Calculated properties

DFT-r2SCAN gives CaGa2O4 in P21/c a bulk modulus of 84 GPa.

DFT-r2SCAN gives V4CSe5 in C2/m, monoclinic a bulk modulus of 35 GPa.

DFT-r2SCAN predicts that Mg2Pd3Au in Cmmm, orthorhombic has a bulk modulus of 128 GPa.

DFT-r2SCAN predicts that CaNiH3 in Pm-3m has a bulk modulus of 101 GPa.